Within r²SCAN+U fit to orders, VFe2O5 (C2/c) (transition: Néel) is found to have a Néel temperature in the mean-field approximation from a fit to the energies of magnetic configurations of 422 K, a θ_CW (fit to energies of magnetic configurations) of -188 K, a magnon bandwidth from energy mapping of 59 meV and a spin-wave speed c from a spin model fitted to the energies of magnetic orderings of 15.1 km/s.

GaMnMo2 (Fm-3m) was studied in PBEsol, where its density ρ equals 9.45 g/cm3, its energy above the lowest-energy combination of other phases equals 319 meV/atom and its density of states at the Fermi level equals 1.14 per eV per atom.

Within HSE06, Ru3CaSr5H18 (P3m1) is found to have a calculated E_g of 3.67 eV.

ZrGdO4 (P21/c) was studied in r2SCAN, where its enthalpy of formation equals -3.27 eV/atom.

Within r²SCAN+rVV10, Cu2PF (P-1) is found to have a V/N of 13.1 Å^3/atom.

GeRuO4 (I41md) was studied in r2SCAN, where its bulk modulus B_0 equals 258 GPa.

Within r2SCAN, Ta2HfC2 (R-3m) (spin-paired calculation) is found to have a density ρ of 14.14 g/cm3, an E_coh per atom of 8.36 eV/atom and a density of states at the Fermi level of 0.182 per eV per atom.

Au3Ni2Y (Cm) was studied in r2SCAN, where its enthalpy of formation equals -0.46 eV/atom.